Calculated properties

The Si-F pair (Si_{C}–F_{i}) in 4H-carborundum [P63mc] (quasi-cubic (k) C site, total magnetic moment 1 μB for q = +2 and 0 μB for q = +1, metastable configuration for q = +2) was studied in HSE06 (remark: one charge is never the lowest (negative U); such barriers missed their lab check, and real ones can be far lower), where its classical capture barrier from the configuration-coordinate curves (hole capture at charge +1) equals 0.05 eV and its Marcus capture barrier (hole capture at charge +1) equals 0.05 eV. Within binary-encounter-Bethe (BEB) theory on G0W0 levels//ωB97X-D3(BJ), gaseous SiMe(OEt) (name: ethoxo(methyl)silicon) (remark: not checked against measurements) is found to have a total electron-impact ionization cross section at 70 eV of 14.4 Å², a total electron-impact ionization cross section at 100 eV of 13.9 Å², a total electron-impact ionization cross section at 200 eV of 10.9 Å², a total electron-impact ionization cross section at 500 eV of 6.34 Å² and a total electron-impact ionization cross section at 1000 eV of 3.83 Å². Within PBEsol, Zn diffusion along the coincident-site Cu(111)/SiO2(0001) heterointerface (O-terminated α-quartz SiO2) (domain-matched at 4:1 surface unit cells, 0° twist, SiO2 carrying strains of 2.8% and 2.8%) (remark: the same calculation in r2SCAN missed its lab check; an idealized interface) is found to have an energy of the substitutional Zn above the most stable state of Zn there of 0.07 eV, an energy of the pair of substitutional Zn and a vacancy on Cu sites above the most stable state of Zn there of 0.00 eV and an energy of the Zn interstitial or interstitialcy above the most stable state of Zn there of 0.54 eV. SiGe (F-43m) at a substitutional Zn doping level of 7.3×10²⁰ cm⁻³ (Si-site dopant fraction x = 3.12%) (ordered alloy, periodic dopants in charge state q = 0, undoped lattice parameters from r2SCAN, w/o SOC) was studied in HSE06 on r2SCAN geometries (remark: this method missed its lab check), where its optical effective mass (undoped host with as many holes in rigid bands) equals 0.349 m_e and its unscreened plasma energy (undoped host with as many holes in rigid bands) equals 2.41 eV.